With DFT-r2SCAN, we obtain for Ga2Si3O8 [P-1] (ISPIN = 1) an E_form of -2.5 eV/atom.
Calculations on Zr5TaN6 [C2/m] with DFT-r2SCAN yield an E_form of -1.8 eV/atom.
With r2SCAN+rVV10, we obtain for TaON [C2/m] an E_form of -2.2 eV/atom.
Calculations on MgB2O4 [C2/c] with DFT-r2SCAN yield an E_form of -2.7 eV/atom.
Calculations on In5Bi3 [I4/mcm] with r2SCAN+rVV10 yield an E_form of 0.0 eV/atom.
With DFT-r2SCAN, we obtain for Cs4Tl2O [R-3m] an E_form of -0.6 eV/atom.
With DFT-r2SCAN, we obtain for InCo6Ti5 [Cmmm] an E_form of -0.4 eV/atom.
With DFT-r2SCAN, we obtain for YAlSe3 [Pm] an E_form of -1.6 eV/atom.
With r2SCAN+U, we obtain for Fe3P4O14 [P21/c] an E_form of -2.2 eV/atom.
Calculations on θ-Al13Fe4 [C2/m] with DFT-r2SCAN yield an E_form of -0.2 eV/atom.
Calculations on NiSr2Si [Pmmn] with DFT-r2SCAN yield an E_form of -0.3 eV/atom.
With DFT-r2SCAN, we obtain for MgZn2Te3 [Cc] an E_form of -0.7 eV/atom.
With DFT-r2SCAN, we obtain for SnMg2SiN4 [I-42m] an E_form of -0.9 eV/atom.
Calculations on Zr2Co12P7 [P-6] with DFT-r2SCAN yield an E_form of -0.7 eV/atom.
Calculations on chalcopyrite BeSiAs2 [I-42d] with r2SCANh yield an E_form of -0.3 eV/atom.
Calculations on Zr6PdZn [Pm-3] with DFT-r2SCAN yield an E_form of -0.2 eV/atom.
Calculations on ZrMgN2 [I41/amd] with DFT-r2SCAN yield an E_form of -1.6 eV/atom.
Calculations on Ag2SrO2 [I41/amd] with DFT-r2SCAN yield an E_form of -1.3 eV/atom.
Calculations on Mg2SrO3 [Cmc21] (ISPIN = 1) with DFT-r2SCAN yield an E_form of -2.9 eV/atom.
With DFT-r2SCAN, we obtain for CoMo5Ta6 [Immm] an E_form of -0.2 eV/atom.
With DFT-r2SCAN, we obtain for Fe2MnGe3 [Cmmm] an E_form of 0.0 eV/atom.
With DFT-r2SCAN, we obtain for TiLi2GeO5 [P4/nmm] an E_form of -2.5 eV/atom.
Calculations on Ag2MgGeS4 [I-4] with DFT-r2SCAN yield an E_form of -0.7 eV/atom.
With r2SCAN+rVV10, we obtain for ZnCd3Te4 [P-43m] an E_form of -0.5 eV/atom.
With DFT-r2SCAN, we obtain for Au3Pd2Sr3 [Cmcm] an E_form of -0.7 eV/atom.
Calculations on BaTh2S5 [P21/c] with r2SCAN+rVV10 yield an E_form of -2.4 eV/atom.
Calculations on AlPrGeH [P4/nmm] with DFT-r2SCAN yield an E_form of -0.6 eV/atom.
Calculations on PtLaBr [P213] with DFT-r2SCAN yield an E_form of -1.3 eV/atom.
Calculations on CsCr2Se4 [P2/m] with DFT-r2SCAN yield an E_form of -1.0 eV/atom.
With DFT-PBEsol, we obtain for HfPdCuIn [F-43m] an E_form of -0.5 eV/atom.
With DFT-r2SCAN, we obtain for HfSi2O6 [P42/mnm] an E_form of -3.0 eV/atom.
With DFT-r2SCAN, we obtain for GaSiO3 [C2/c] an E_form of -2.5 eV/atom.